{"formula": "monoclinic Ba2BiTaO6", "case": "+1% strain applied along the [001] axis", "xc": "HSE06+BSE", "index of refraction at 589 nm (excitons included)": 2.460}
{"formula": "InAl3P3Bi", "sg": "P3m1", "case": "3 GPa", "xc": "HSE06", "lowest Γ-point phonon frequency excluding acoustic modes (imaginary reported as negative) [cm⁻¹]": 37.52}
{"formula": "LiMgBO3", "sg": "P-1", "xc": "PBEsol", "hole effective mass mh* harmonically averaged over directions [m_e]": 2.369, "Hill-averaged shear modulus GH [GPa]": 48.48, "modulus of elasticity (Hill average) [GPa]": 124.2, "Poisson's ratio from the Hill-averaged bulk and shear moduli": 0.281, "longitudinal wave speed cL in a polycrystal [km/s]": 7.801}
{"formula": "NiPt5Cu4Ga2", "sg": "C2/m", "xc": "r²SCAN+SOC", "computed E_gap [eV]": 0.0}
{"formula": "Al2Ga2TiO8", "sg": "C2/m", "xc": "r2SCAN", "computed E_gap [eV]": 3.0}
{"formula": "Li2RuBr6", "sg": "R-3", "xc": "TM", "maximum site-projected spin moment [Bohr magnetons]": 1.359}
{"formula": "LiSnP", "sg": "P63mc", "xc": "r2SCAN", "DOS within ~0.2 eV of EF [states/eV per atom]": 0.275}
{"formula": "Rb2LiAlF6", "sg": "P-3m1", "xc": "PBEsol", "lowest Γ-point phonon frequency excluding acoustic modes (imaginary reported as negative) [cm⁻¹]": 33.06, "direction-averaged optical dielectric constant": 2.051, "orientationally averaged refractive index in the long-wavelength limit": 1.432, "extraordinary minus ordinary refractive index": -0.006}
{"formula": "Cd2Zn2Se3Te", "sg": "Pm", "case": "+2.25% shear strain between [001] and [010]", "xc": "Stillinger-Weber (force field)", "energy relative to the unstrained structure [meV per atom]": 1.333, "shear stress [GPa]": 0.705}
{"formula": "KRbSnCl6", "sg": "P3m1", "xc": "HSE06", "density ρ [g/cc]": 2.709, "average nearest-neighbor distance ⟨dNN⟩ [Å]": 2.664, "length of lattice vector a [Å]": 7.151, "cell parameter along the c axis [Å]": 6.311, "average distance from Rb to its 15 nearest neighbors [Å]": 3.831, "average distance from K to its 15 nearest neighbors [Å]": 3.817}
{"formula": "Ge4SSeTe2", "sg": "R3m", "case": "at 1.5 GPa", "xc": "r2SCAN", "cell volume per atom [Å^3/atom]": 24}
{"formula": "LuTiSbO6", "sg": "P312", "xc": "r²SCAN+D3(BJ)", "static k value": 20}